compound & space group & theory & remark & energy of mixing from Na2PdZnO4 and Li2PdZnO4 in the P2/m structure [meV/atom] \\
\hline
NaLiPdZnO$_{4}$ & P2/m & DFT-HSE06 & doubtful: it includes the strain energy of another functional's geometry & 53.91 \\